According to r²SCAN+rVV10, a C atom (in C3H9Si; bonded to 3 H and Si; one of 3 alike) of reacted SiHMe3 (split into C3H9Si (on O) and H (on La)) on bare hexagonal La2O3(0001) (coverage 0.83 per nm²) (remark: other products may be lower) has a distance from C to its nearest bonded H neighbour of 1.09 Å, a d$_{max}$(C–H) of 1.10 Å, a bonded C–Si distance of 1.87 Å and a height relative to the topmost heavy atom of the surface before adsorption of 2.8 Å. According to r²SCAN+rVV10, a C atom (in C7H12NOZr; bonded to 3 H and N; one of 2 alike) of the adsorbed product of the step O-Zr(C5H5)(NMe2)2* + H2O → O-Zr(C5H5)(NMe2)(OH)* + HNMe2 (earlier: ZrCp(NMe2)3 binds at O-H and loses NMe2 as HNMe2) on amorphous Ta2O5 with 4.7 OH per nm² (coverage 0.79 per nm²) (remark: one small patch, and a learned potential made the glass; the surface is metastable, as it has a lower form; the product may have lower forms) has a distance from C to its nearest bonded H neighbour of 1.09 Å, a d$_{max}$(C–H) of 1.10 Å, a bonded C–N distance of 1.44 Å and a height relative to the topmost heavy atom of the surface before adsorption of 1.7 Å. According to r²SCAN+rVV10, a C atom (in C2H6Al; bonded to 3 H and Al; one of 2 alike) of the adsorbed product of the step N-H* + AlMe3 → N-AlMe2* + CH4 on (111) face of TiN with NH filling all positions of the missing next nitrogen layer (adsorbate coverage of 1.08 per nm²) (remark: an idealized termination; the product may have lower forms) has a distance from C to its nearest bonded H neighbour of 1.09 Å, a d$_{max}$(C–H) of 1.10 Å, a bonded C–Al distance of 2.01 Å and a height relative to the topmost heavy atom of the surface before adsorption of 2.7 Å. At the r²SCAN+rVV10 level, a C atom (in C2H6N; bonded to 3 H and N; C-N 1.42 Å) of reacted HfCp(NMe2)3 (split into C9H17HfN2 (on Al and N) and C2H6N (on Al)) on bare AlN(10-10) (coverage 0.59 per nm²) (remark: other products may be lower) shows a distance from C to its nearest bonded H neighbour of 1.09 Å, a d$_{max}$(C–H) of 1.16 Å and a height relative to the topmost heavy atom of the surface before adsorption of 2.1 Å. At the r²SCAN+rVV10 level, a C atom (in C4H12N2Sn; bonded to 3 H and N; one of 4 alike) of the adsorbed product of the step O-H* + O-Sn(NMe2)3* → (O)2Sn(NMe2)2* + HNMe2 (earlier: Sn(NMe2)4 binds at O-H and loses NMe2 as HNMe2) on hydroxylated rutile SnO$_2$(110) slab, 4.7 terminal OH and 4.7 μ-OH per nm² (adsorbate coverage of 0.78 per nm²) (remark: the product may have lower forms) shows a distance from C to its nearest bonded H neighbour of 1.09 Å, a d$_{max}$(C–H) of 1.10 Å, a bonded C–N distance of 1.45 Å and a height relative to the topmost heavy atom of the surface before adsorption of 2.9 Å. At the r²SCAN+rVV10 level, a C atom (bonded to 3 H and B, and to Ir of the surface; one of 3 alike) of intact adsorbed BMe3 on Ir(111) (clean surface) (adsorbate coverage of 0.98 per nm²) (remark: at best metastable, as a reacted form is lower) shows a distance from C to its nearest bonded H neighbour of 1.09 Å, a d$_{max}$(C–H) of 1.17 Å, a bonded C–B distance of 1.61 Å, an adsorbate–surface C–Ir bond length of 2.37 Å and a height relative to the topmost heavy atom of the surface before adsorption of 2.5 Å.